Computed values

## CsSnFBr₂ [P2₁/m]
PET-MAD-S 1.6 (machine-learned potential) results
lowest zone-centre optic mode frequency (negative when imaginary): -27.54 cm-1

## MgLa2ZrO6 [P21/c]
DFT (PBEsol) results
lowest zone-centre optic mode frequency (negative when imaginary): 84.86 cm-1

## VRu₃Si₂ [P4/mmm]
DFT (PBEsol) results
lowest zone-centre optic mode frequency (negative when imaginary): 102.4 cm-1

## GaAl₃N₂P₂ [P3m1]
PET-OMAD-S (machine-learned potential) results
lowest zone-centre optic mode frequency (negative when imaginary): 77.60 cm-1

## Al₄PAsSb₂ [P3m1]
DFT (PBEsol) results
lowest zone-centre optic mode frequency (negative when imaginary): 39.69 cm-1

## LaPdZnGa₂ [I-4m2]
DFT (PBEsol) results
lowest zone-centre optic mode frequency (negative when imaginary): 31.97 cm-1

## In3AlAs2Sb2 [P3m1]
DFT (PBEsol) results
lowest zone-centre optic mode frequency (negative when imaginary): 25.90 cm-1

## Sr₂AgAl [P2₁/m]
PET-OMat-S (machine-learned potential) results
remark: doubtful: it relaxed to a cell whose proportions differ from the given one's by over 8%
lowest zone-centre optic mode frequency (negative when imaginary): 51.74 cm-1

## Ti2WMoC4 [R3m]
DFT (PBEsol) results
lowest zone-centre optic mode frequency (negative when imaginary): 80.16 cm-1

## BaIn₃Bi [I4mm]
r2SCAN meta-GGA results
lowest zone-centre optic mode frequency (negative when imaginary): 22.60 cm-1

## IrAg2CuAl4 [P3m1]
PET-OMat-S (machine-learned potential) results
lowest zone-centre optic mode frequency (negative when imaginary): 34.34 cm-1

## ScRhAu2 [I-4m2]
PET-OMat-S (machine-learned potential) results
lowest zone-centre optic mode frequency (negative when imaginary): 99.54 cm-1

## Mg₃Y₃CuSi₂ [P-62m]
DFT (PBEsol) results
lowest zone-centre optic mode frequency (negative when imaginary): 116.5 cm-1

## RuSnSe [P2₁/c]
DFT (PBEsol) results
lowest zone-centre optic mode frequency (negative when imaginary): 66.40 cm-1

## Nb4Ru5Ni [C2/m]
PET-OMat-S (machine-learned potential) results
lowest zone-centre optic mode frequency (negative when imaginary): 77.34 cm-1

## GaBP₂ [P3m1]
DFT (PBEsol) results
lowest zone-centre optic mode frequency (negative when imaginary): 66.95 cm-1